Formula, Symmetry, Case, Functional, Frequency at 50% cumulative lattice thermal conductivity [1/cm], Frequency at 90% cumulative lattice thermal conductivity [1/cm]
ordered Hf0.5Zr0.5S2, #12, at 300 kelvin, r²SCAN+rVV10, 38, 123
Na6CoS4, #186, at 300 kelvin, DFT-r2SCAN, 44, 138
Co, Fm-3m, at 300 K, DFT-r2SCAN, 180, 231
rock-salt LuN, -, at 600 kelvin, DFT-r2SCAN, 118, 366
KCuS, #62, at 300 kelvin, r²SCAN+rVV10, 34, 81
YAgSe2, #19, at 300 kelvin, DFT-r2SCAN, 22, 122
Sr3Al3NbSi2O14, P321, at 300 K, DFT-r2SCAN, 64, 310
Ba4Fe2S4I5, #87, at 300 kelvin, r²SCAN+rVV10, 39, 156
MgUB2O7, Pbcm, at 600 K, DFT-r2SCAN, 53, 247
Sr2NbN3, #15, at 600 kelvin, DFT-r2SCAN, 51, 293
ZrTe3, P21/m, at 300 K, r²SCAN+rVV10, 43, 88
SrVSi2O6, #15, at 600 kelvin, r²SCAN+U, 88, 432